DFT results

bare Cu(111), inhibitor layer of benzenethiol (bound by PhSH → C6H5S* + ½ H2), 1.48 nm² cell by optB88-vdW//r2SCAN+rVV10 (remark: r2SCAN+rVV10 missed its lab check on layers' densities and losses; the full layer is bonded otherwise than a lone molecule) => reaction energy per added molecule (from 4.7 to 5.4 per nm²) -0.78 eV, reaction energy per added molecule (from 5.4 to 6.1 per nm²) 3.16 eV
a-HfO$_2$ with an OH site density of 6.7 sites/nm², inhibitor layer of benzotriazole (bound by benzotriazole + OH* → C6H4N3* + H2O), 1.19 nm² periodic slab model by rev-vdW-DF2//r2SCAN+rVV10 (remark: r2SCAN+rVV10 missed its lab check on layers' densities and losses; one patch of a glass that a learned potential made) => reaction energy per added molecule (from 0 to 0.8 per nm²) -0.40 eV, reaction energy per added molecule (from 0.8 to 1.7 per nm²) -0.30 eV, reaction energy per added molecule (from 1.7 to 2.5 per nm²) -0.61 eV, reaction energy per added molecule (from 2.5 to 3.3 per nm²) -0.29 eV, reaction energy per added molecule (from 3.3 to 4.2 per nm²) -0.02 eV, reaction energy per added molecule (from 4.2 to 5 per nm²) 0.98 eV
bare (110) face of tungsten, inhibitor layer of 1-octanethiol (bound by OctSH → C8H17S* + ½ H2), 1.48 nm² periodic slab model by RPBE//r2SCAN+rVV10 (remark: r2SCAN+rVV10 missed its lab check on layers' densities and losses) => reaction energy per added molecule (from 4 to 4.7 per nm²) 0.17 eV, reaction energy per added molecule (from 4.7 to 5.4 per nm²) 0.58 eV, reaction energy per added molecule (from 5.4 to 6.1 per nm²) -0.31 eV, reaction energy per added molecule (from 6.1 to 6.7 per nm²) 7.90 eV
a-Al$_2$O$_3$ with an OH site density of 7.2 sites/nm², inhibitor layer of (3-aminopropyl)triethoxysilane (bound by APTES + OH* → SiC9H22NO3* + H2O), 1.11 nm² periodic slab model by ωB97M-V//r2SCAN+rVV10 (remark: r2SCAN+rVV10 missed its lab check on layers' densities and losses; another form of the layer is likelier; one patch of a glass that a learned potential made; some protons have moved; the slab has a lower form) => reaction energy per added molecule (from 0 to 0.9 per nm²) -0.89 eV, reaction energy per added molecule (from 0.9 to 1.8 per nm²) -0.53 eV
α-quartz SiO2(0001) with 9.7 geminal silanols per nm², ordered monolayer of the silanetriol C10H7F17O3Si (O-H* + R-Si(OH)3 → O-Si(OH)2R* + H2O, R = 1H,1H,2H,2H-perfluorodecyl) by r2SCAN+rVV10 on rev-vdW-DF2 geometries (remark: not checked against measurements; the silanes aren't cross-linked; a small difference, which magnifies errors) => reaction energy per added molecule (on going from 2.44 to 3.25 per nm², negative if favourable) -0.3 eV
bare (0001) face of ruthenium, inhibitor layer of HCOOH (bound by HCOOH → CHO2* + ½ H2), 1.57 nm² periodic slab model by rev-vdW-DF2//r2SCAN+rVV10 (remark: r2SCAN+rVV10 missed its lab check on layers' densities and losses) => reaction energy per added molecule (from 5.1 to 6.3 per nm²) -1.39 eV, reaction energy per added molecule (from 6.3 to 7 per nm²) -1.40 eV, reaction energy per added molecule (from 7 to 7.6 per nm²) -1.06 eV, reaction energy per added molecule (from 7.6 to 8.3 per nm²) 0.01 eV